| formula | system | functional | remark | mean reaction energy, ΔE_rxn, per molecule [eV] | energy change on re-adsorption of the most loosely bound inhibitor molecule [eV] |
|---|---|---|---|---|---|
| bare Mo(110) surface | full inhibitor layer of trimethylamine (bound by NMe3 → C3H8N* + ½ H2), in-plane cell area 1.54 nm², areal density of 3.3 molecules/nm² | optB88-vdW//r²SCAN+rVV10 | r2SCAN+rVV10 missed its lab check on layers' densities and losses; its electronic state is in doubt | -0.91 | -0.56 |
| Si(100)-(2×1):H with one H per dimer atom | full inhibitor layer of acetic acid (bound by AcOH + H* → C2H3O2* + H2), in-plane cell area 1.18 nm², areal density of 6.8 molecules/nm² | ωB97M-V//r²SCAN+rVV10 | r2SCAN+rVV10 missed its lab check on layers' densities and losses; this layer may not form | -0.77 | -0.77 |
| bare Cu(111) surface | full inhibitor layer of trimethoxy(propyl)silane (bound by Si(nPr)(OMe)3 → SiC6H15O3* + ½ H2), in-plane cell area 1.48 nm², areal density of 2.0 molecules/nm² | rev-vdW-DF2//r²SCAN+rVV10 | r2SCAN+rVV10 missed its lab check on layers' densities and losses; the full layer is bonded otherwise than a lone molecule; the full layer is unfavourable at 200 °C and 100 Pa; this layer may not form | 0.12 | 0.18 |
| a-Si3N4 with 4.3 NH2/nm² and 4.3 NH/nm² | full inhibitor layer of pinacolborane (bound by HBpin + H* → BC6H12O2* + H2), in-plane cell area 1.16 nm², areal density of 1.7 molecules/nm² | r²SCAN+rVV10 | this method missed its lab check on layers' densities and losses; one patch of a glass that a learned potential made; the slab has a lower form | -1.25 | -1.27 |
| bare W(110) | full inhibitor layer of HCOOH (bound by HCOOH → CHO2* + ½ H2), 1.48 nm² cell, 7.4 molecules per nm² | optB88-vdW//r²SCAN+rVV10 | r2SCAN+rVV10 missed its lab check on layers' densities and losses; its electronic state is in doubt; the full layer is bonded otherwise than a lone molecule | -2.12 | -1.26 |
| bare Pt(111) surface | full inhibitor layer of acetic acid (bound by AcOH → C2H3O2* + ½ H2), in-plane cell area 1.67 nm², areal density of 7.2 molecules/nm² | r²SCAN+rVV10 | this method missed its lab check on layers' densities and losses | -0.52 | -0.42 |
| amorphous Al2O3 surface bearing 7.2 OH groups per nm² | full inhibitor layer of butanal (bound by butanal → C4H8O*), in-plane cell area 1.11 nm², areal density of 4.5 molecules/nm² | r²SCAN+rVV10 | this method missed its lab check on layers' densities and losses; one patch of a glass that a learned potential made; the slab has a lower form; this layer may not form | -0.83 | -1.09 |
| bare Ru(0001) | full inhibitor layer of 1,3-dimethylimidazol-2-ylidene (bound by IMe → C5H7N2* + ½ H2), 1.57 nm² cell, 3.8 molecules per nm² | RPBE//r²SCAN+rVV10 | r2SCAN+rVV10 missed its lab check on layers' densities and losses | 0.05 | 2.12 |